| formula | symmetry | method | remark | Mn2AuC–Fe2AuC mixing energy (R-3m endmembers as reference) [meV per atom] |
|---|---|---|---|---|
| MnFe3Au2C2 | Pm | r²SCAN+rVV10 | doubtful: it includes the strain energy of another functional's geometry | 5.063 |